## ordered Ta0.75Nb0.25C [Cmmm], compare: mixture
BEEF-vdW against the same mixture relaxed again results
BEEF-vdW energy relative to the mixture of competing phases: 7 meV per atom

## ferrous aluminate spinel, compare: mixture
BEEF-vdW against the same mixture relaxed again results
BEEF-vdW energy relative to the mixture of competing phases: 51 meV per atom